First-principles data

[DFT (LDA)] (11-20) TaPbS2 surface in P63/mmc, d_slab = 6.6 Å: work function = 4.35 eV
[DFT-PBEsol] (110) ordered Cs0.5Rb0.5 surface in Pm-3m, d_slab = 20.3 Å: work function = 2.17 eV
[r2SCAN+rVV10] TiSi (titanium monosilicide) in Cmmm, (100)-oriented surface, d_slab = 7.2 Å: work function = 3.98 eV
[DFT-PBE] (11-20) SrGeTeS6 surface in P312, d_slab = 9.5 Å (remark: doubtful: the cells may differ in a second way, such as a distortion that only some of them made, so their differences needn't come from the stated change): work function = 5.50 eV